Q: What does DFT (r2SCAN) give for Al$_{11}$O$_{15}$N (space group P1)?
A: The elastic constant (C11) is 415 GPa, the elastic constant (C12) is 67.9 GPa, the elastic constant (C13) is 170 GPa, the elastic constant (C22) is 445 GPa, the elastic constant (C23) is 163 GPa and the elastic constant (C33) is 321 GPa.